Calculated properties

Cd6Mg5HgS6Te6 in P31m was studied in WC (remark: doubtful: it includes the strain energy of another functional's geometry), where its energy of mixing from CdHgSTe and CdMgSTe in the P3m1 structure equals 16.33 meV/atom.